- amorphous oxide of In and Zn in the atomic ratio 1:3, O atom (bonded to 1 In and 3 Zn at 1.95 to 2.08 Å), defect-free, quenched sample 3: r²SCAN with semicore states (remark: such values missed their lab check; a learned potential made the glass) quadrupole coupling C_Q of ¹⁷O 2.01 MHz